Computed values

Compound, Symmetry, Case, Method, Result
PbFe2HfO6, R3, -, PBEsol, crystallographic density Dx 8.429 g cm⁻³; average nearest-neighbour interatomic distance 2.006 Å; unit-cell parameter a 5.368 Å; c 14.05 Å
Ti2CuAl, Pmmm, -, PBEsol, atomic volume 14.7 Å³ per atom
In2GaSb3, P3m1, -, PBEsol, crystallographic density Dx 5.642 g cm⁻³; average nearest-neighbour interatomic distance 2.734 Å; unit-cell parameter a 4.515 Å; c 11.08 Å; average nearest-neighbor distance at the 4-coordinate Sb site 2.768 Å
ordered Ga0.25Al0.75N, P-4m2, "-3.6% equibiaxial strain in (110), other strain components zero", TASK, electron effective mass m* 0.36 m_0